Calculated properties

Formula, System, Functional, Remark, Result
amorphous Ga2O3, "Ga atom (neighbours O at 1.89, 1.91, 2.03 and 2.06 Å; H at 1.52 Å; nearest metal Ga at 2.84 Å; 1.52 Å from the defect) at an O vacancy holding one H (charge -1; as H on metal; the missing O was bonded to 3 Ga; nearest metals Ga at 1.6 Å, Ga at 1.6 Å, Ga at 2.1 Å, Ga at 3.3 Å and Ga at 3.4 Å)", DFT (r2SCAN), "not checked against measurements; a learned potential made the glass; metals trap two of the electrons, and in HSE06 such forms are almost never as stable as charge +1; without the cell's charged background, about 0.2 eV higher per unit of positive charge; with the core hole its sign may differ", initial-state Ga 1s binding-energy shift (relative to its element's mean in the defect-free film) -0.12 eV; initial-state Ga 1s binding-energy shift (relative to the same atom without the defect) -0.34 eV
reduced-density amorphous InGaZnO4 (ρ = 4.75 g cm⁻³), "Ga atom (bonded to 4 O; 3.09 Å from the defect) at interstitial H (charge -1; as H on metal; nearest metals Ga at 1.7 Å, Zn at 1.8 Å, Ga at 3.1 Å, In at 3.4 Å and In at 3.5 Å)", DFT (r2SCAN), "not checked against measurements; a learned potential made the glass; usually not the lowest form at this charge; without the cell's charged background, about 0.2 eV higher per unit of positive charge; with the core hole its sign may differ", initial-state Ga 1s binding-energy shift (relative to its element's mean in the defect-free film) -0.35 eV; initial-state Ga 1s binding-energy shift (relative to the same atom without the defect) -0.31 eV
amorphous In-Ga-Zn oxide (In:Ga:Zn = 1:2:1), "Ga atom (bonded to 4 O; 2.96 Å from the defect) at interstitial H (charge -1; as H on metal; nearest metals Ga at 1.5 Å, Ga at 2.7 Å, In at 2.8 Å, Ga at 3.0 Å and Ga at 3.0 Å)", DFT (r2SCAN), "not checked against measurements; a learned potential made the glass; usually not the lowest form at this charge; includes a lasting rearrangement of the glass; without the cell's charged background, about 0.2 eV higher per unit of positive charge; with the core hole its sign may differ", initial-state Ga 1s binding-energy shift (relative to its element's mean in the defect-free film) 0.25 eV; initial-state Ga 1s binding-energy shift (relative to the same atom without the defect) -0.08 eV
amorphous indium gallium zinc oxide with an atomic ratio of In:Ga:Zn = 1:3:2, "Ga atom (neighbours O at 1.84, 1.88, 1.94, 1.99 and 2.08 Å; nearest metal Ga at 2.84 Å), pristine structure from quench run 3", DFT (r2SCAN), not checked against measurements; a learned potential made the glass, initial-state Ga 1s binding-energy shift (relative to its element's mean in the defect-free film) 0.16 eV
amorphous indium gallium zinc oxide with an atomic ratio of In:Ga:Zn = 3:1:1, "Ga atom (bonded to 5 O; 3.71 Å from the defect) at an O vacancy (charge +2; the missing O was bonded to 3 In; nearest metals In at 2.2 Å, In at 2.2 Å, In at 2.7 Å, In at 3.4 Å and In at 3.6 Å)", DFT (r2SCAN), "not checked against measurements; a learned potential made the glass; includes a lasting rearrangement of the glass; without the cell's charged background, about 0.2 eV higher per unit of positive charge; with the core hole its sign may differ", initial-state Ga 1s binding-energy shift (relative to its element's mean in the defect-free film) -0.06 eV; initial-state Ga 1s binding-energy shift (relative to the same atom without the defect) -0.02 eV
amorphous indium gallium zinc oxide with an atomic ratio of In:Ga:Zn = 1:3:6, "Ga atom (neighbours O at 1.81, 1.84 and 1.85 Å; H at 1.73 Å; nearest metal Zn at 2.95 Å; 1.73 Å from the defect) at an O vacancy holding two H (charge +2; as one H on metal and a hydroxyl; the missing O was bonded to 1 In, 1 Ga and 2 Zn; nearest metals Ga at 1.9 Å, Zn at 2.0 Å, Zn at 2.2 Å, In at 3.1 Å and Ga at 3.5 Å)", DFT (r2SCAN), "not checked against measurements; a learned potential made the glass; without the cell's charged background, about 0.2 eV higher per unit of positive charge; with the core hole its sign may differ", initial-state Ga 1s binding-energy shift (relative to its element's mean in the defect-free film) 0.66 eV; initial-state Ga 1s binding-energy shift (relative to the same atom without the defect) 0.67 eV
Ga-Zn-O in the amorphous phase (Ga:Zn at. ratio 1:1), "Ga atom (bonded to 4 O; 2.37 Å from the defect) at interstitial H (charge +1; as a hydroxyl; nearest metals Ga at 2.4 Å, Ga at 2.4 Å, Ga at 2.9 Å, Ga at 3.1 Å and Ga at 3.7 Å)", DFT (r2SCAN), "not checked against measurements; a learned potential made the glass; without the cell's charged background, about 0.2 eV higher per unit of positive charge; with the core hole its sign may differ", initial-state Ga 1s binding-energy shift (relative to its element's mean in the defect-free film) 0.29 eV; initial-state Ga 1s binding-energy shift (relative to the same atom without the defect) 0.25 eV
Ga-Zn-O in the amorphous phase (Ga:Zn at. ratio 1:2), "Ga atom (bonded to 5 O; 2.57 Å from the defect) at interstitial H (charge -1; as a hydroxyl; nearest metals Ga at 2.3 Å, Ga at 2.5 Å, Ga at 2.6 Å, Zn at 3.1 Å and Zn at 3.1 Å)", DFT (r2SCAN), "not checked against measurements; a learned potential made the glass; metals trap two of the electrons, and in HSE06 such forms are almost never as stable as charge +1; without the cell's charged background, about 0.2 eV higher per unit of positive charge; with the core hole its sign may differ", initial-state Ga 1s binding-energy shift (relative to its element's mean in the defect-free film) 0.13 eV; initial-state Ga 1s binding-energy shift (relative to the same atom without the defect) 0.02 eV
amorphous In-Ga-Zn oxide (In:Ga:Zn = 3:2:1), "Ga atom (bonded to 5 O; 3.26 Å from the defect) at interstitial H (charge +1; as a hydroxyl; nearest metals Zn at 2.4 Å, Ga at 2.5 Å, In at 2.6 Å, In at 2.9 Å and Ga at 3.0 Å)", DFT (r2SCAN), "not checked against measurements; a learned potential made the glass; without the cell's charged background, about 0.2 eV higher per unit of positive charge; with the core hole its sign may differ", initial-state Ga 1s binding-energy shift (relative to its element's mean in the defect-free film) 0.02 eV; initial-state Ga 1s binding-energy shift (relative to the same atom without the defect) 0.16 eV
amorphous indium gallium zinc oxide with an atomic ratio of In:Ga:Zn = 1:4:1, "Ga atom (with a share of the trapped electrons; neighbours O at 1.85, 1.85 and 1.97 Å; nearest metal Ga at 2.51 Å; 1.62 Å from the defect) at an O vacancy (charge 0; the missing O was bonded to 3 Ga; nearest metals Ga at 1.4 Å, Ga at 1.6 Å, Ga at 2.1 Å, Ga at 2.8 Å and Ga at 3.4 Å)", DFT (r2SCAN), not checked against measurements; a learned potential made the glass; with the core hole its sign may differ, initial-state Ga 1s binding-energy shift (relative to its element's mean in the defect-free film) -0.48 eV; initial-state Ga 1s binding-energy shift (relative to the same atom without the defect) -0.20 eV
amorphous In-Ga-Zn oxide (In:Ga:Zn = 2:2:1), "Ga atom (bonded to 4 O; 3.68 Å from the defect) at interstitial H (charge +1; as a hydroxyl; nearest metals Zn at 2.3 Å, In at 2.5 Å, Zn at 2.6 Å, In at 2.6 Å and In at 2.8 Å)", DFT (r2SCAN), "not checked against measurements; a learned potential made the glass; without the cell's charged background, about 0.2 eV higher per unit of positive charge; with the core hole its sign may differ", initial-state Ga 1s binding-energy shift (relative to its element's mean in the defect-free film) -0.30 eV; initial-state Ga 1s binding-energy shift (relative to the same atom without the defect) -0.01 eV
amorphous In-Ga-Zn oxide (In:Ga:Zn = 4:1:1), "Ga atom (neighbours O at 1.85, 1.86, 1.93 and 2.24 Å; H at 1.69 Å; nearest metal In at 3.08 Å; 1.69 Å from the defect) at an O vacancy holding one H (charge +1; as H on metal; the missing O was bonded to 2 In and 2 Ga; nearest metals Ga at 1.8 Å, Ga at 2.0 Å, In at 2.3 Å, In at 2.4 Å and Ga at 3.4 Å)", DFT (r2SCAN), "not checked against measurements; a learned potential made the glass; without the cell's charged background, about 0.2 eV higher per unit of positive charge; with the core hole its sign may differ", initial-state Ga 1s binding-energy shift (relative to its element's mean in the defect-free film) 0.73 eV; initial-state Ga 1s binding-energy shift (relative to the same atom without the defect) 0.48 eV
amorphous indium gallium zinc oxide with an atomic ratio of In:Ga:Zn = 1:1:2, "Ga atom (bonded to 4 O; 3.10 Å from the defect) at an O vacancy holding one H (charge +1; as H on metal; the missing O was bonded to 1 In and 2 Zn; nearest metals Zn at 1.8 Å, In at 2.0 Å, Zn at 2.8 Å, Zn at 2.9 Å and Zn at 3.0 Å)", DFT (r2SCAN), "not checked against measurements; a learned potential made the glass; without the cell's charged background, about 0.2 eV higher per unit of positive charge; with the core hole its sign may differ", initial-state Ga 1s binding-energy shift (relative to its element's mean in the defect-free film) -0.12 eV; initial-state Ga 1s binding-energy shift (relative to the same atom without the defect) 0.01 eV
amorphous indium gallium zinc oxide with an atomic ratio of In:Ga:Zn = 2:1:2, "Ga atom (neighbours O at 1.85, 1.91, 1.94 and 1.96 Å; H at 1.69 Å; nearest metal Ga at 2.85 Å; 1.69 Å from the defect) at interstitial H (charge -1; as H on metal; nearest metals Ga at 1.7 Å, In at 1.9 Å, In at 3.0 Å, Ga at 3.0 Å and In at 3.2 Å)", DFT (r2SCAN), "not checked against measurements; a learned potential made the glass; usually not the lowest form at this charge; without the cell's charged background, about 0.2 eV higher per unit of positive charge; with the core hole its sign may differ", initial-state Ga 1s binding-energy shift (relative to its element's mean in the defect-free film) -0.13 eV; initial-state Ga 1s binding-energy shift (relative to the same atom without the defect) 0.12 eV